formula  space group  case  functional  result
Ca1 Cd1 O6 Sn2  R3  -  an optimally tuned hybrid (PBE-based, with a spin-orbit correction)  calculated excess of the least direct gap over the band gap, by the optimally tuned hybrid 0.08 eV
BaSr3Ti4O12  P4/mmm  -  at 0 K, the Pockels tensor  largest clamped Pockels coefficient r 0.00 pm/V; largest clamped n³r over the permittivity along the field 0.00 pm/V; clamped n³r in the best direction 0.0 pm/V
Al1 Ge1 Re1  I4mm  element: Ge  r2SCAN, harmonic  root-mean-square displacement of Ge along one axis at 298 K by r2SCAN 0.058 Å
Ge2 Se5 Tl2  C2/c  temperature: 300  Boltzmann equation in r2SCAN+rVV10  mean lattice thermal conductivity at 300 K by the Boltzmann equation in r2SCAN 0.29 W/(m K); lattice thermal conductivity in its worst direction at 300 K by the Boltzmann equation in r2SCAN 0.26 W/(m K); ratio of the best direction's lattice thermal conductivity to the worst's at 300 K by the Boltzmann equation in r2SCAN 1.25; mean width of the phonons, as a share of their frequency, in r2SCAN with dispersion forces at 300 K 3.9 %; share of the lattice thermal conductivity that is tunnelling between modes in r2SCAN with dispersion forces at 300 K 37 %
Ca1 Hg4 Sr1  P6/mmm  -  DFT-r2SCAN  net magnetic moment 0.00 μB/atom
LaPd2Ga3  P6/mmm  -  r2SCAN+rVV10  formation energy -0.81 eV/atom
Mg5 N3 O3 Ta1  P31m  -  r2SCAN+rVV10  net magnetic moment 0.00 μB/atom
B2 F7 Rb1  P2  -  r2SCAN+rVV10  net magnetic moment 0.00 μB/atom